Computed values

Cd3Sb2S4Te2 (R-3m) was studied in rVV10, where its calculated band gap equals 0.31 eV.
BaLaPd$_6$Au$_4$ (Immm, no. 71) was studied in MACE-MPA-0 (machine-learned potential), where its lowest optical phonon at the zone centre (negative if imaginary) equals -30.94 cm⁻¹.
CaMnF$_6$ (R-3, no. 148) (+1% biaxial strain in the (0001) plane) was studied in HSE06 (remark: without LO-TO splitting), where its highest zone-center phonon equals 654 cm-1.
Within LDA, Ta$_2$PtTi$_3$ (R-3m, no. 166) (remark: doubtful: it includes the strain energy of another functional's geometry) is found to have a formation energy of -0.31 eV/atom.
Within LDA, PtGaSi (F-43m, no. 216) is found to have a density of states within about 0.2 eV of the Fermi level of 0.334 states/eV per atom and a mean Fermi velocity of 9.265 10⁵ m/s.
Within r²SCAN, ErMnCo$_4$ (F-43m, no. 216) is found to have a density of states within about 0.2 eV of the Fermi level of 0.984 states/eV per atom, a spin polarisation near the Fermi level of -74.93 % and a largest spin moment on one atom of 3.888 μB.
Within MACE-MPA-0+D3(BJ) (machine-learned potential), Bi$_2$OS$_2$ (P4/nmm, no. 129) (+1.5% biaxial strain in the (110) plane) is found to have a volume of 22.0 Å³/atom.
ZnTl$_2$SiP$_4$ (I-42m, no. 121) was studied in WC, where its bulk modulus equals 66 GPa.
LiSrRhF$_6$ (P312, no. 149) was studied in HISS, where its calculated band gap equals 6.10 eV.
Within r²SCAN, Rb$_4$IrO$_4$ (C2/m, no. 12) (on the lattice of Cs4IrO4) (remark: without LO-TO splitting) is found to have a highest zone-center phonon of 676 cm-1.
SnGe$_4$Si (Imm2, no. 44) (at 3 GPa) was studied in HSE06, where its calculated band gap equals 0.65 eV.
ReIr5 (Cmmm) (+3% biaxial strain in the (001) plane, other dimensions held) was studied in PET-OMAD-S (machine-learned potential), where its energy relative to the unstrained cell equals 59.53 meV/atom and its mean in-plane stress, positive in tension equals 21.26 GPa.